DFT results

Task: estimate the GGA-PBEsol result for Cl hopping between interstitial positions in beta-Ga2O3 (path: the lowest for long-range travel along one line, charge -1) (remark: not checked against measurements).
Answer: migration energy 0.19 eV

Q: What does GGA-PBEsol give for the Mo vacancy on Al/Mo-terminated A15 Mo3Al(211) (ideal bulk truncation, energetically most favorable termination) (remark: the same calculation in r2SCAN missed its lab check on pure metals' adatoms; this ideal face wouldn't be stable in equilibrium)?
A: The migration barrier across [01-1] is 1.98 eV and the sum of formation and migration energies for diffusion across [01-1], stoichiometric composition at 300 °C is 2.29 eV.

Task: estimate the RPBE on r²SCAN geometries result for Ag hopping between interstitial positions in WC (P-6m2, No. 187) (remark: not checked against measurements).
Answer: barrier to migration parallel to the (001) plane 1.67 eV, upper bound on the barrier to 3D long-range migration, E_m 3.76 eV, solution energy at the highest saddle point, relative to bulk Ag 15.04 eV, energy of the true interstitial relative to the lowest-energy configuration, in which it occupies a host site 0.17 eV and migration barrier for purely interstitial diffusion, without occupying a host lattice site 3.93 eV

Q: What does r2SCAN meta-GGA give for Cr hopping between interstitial positions in beta-Si3N4 (path: the lowest for long-range travel along one line, charge +2) (remark: not checked against measurements)?
A: The migration energy is 0.33 eV and the ΔV_m (> 0 if the migration barrier rises under compression) is 0.5 Å³.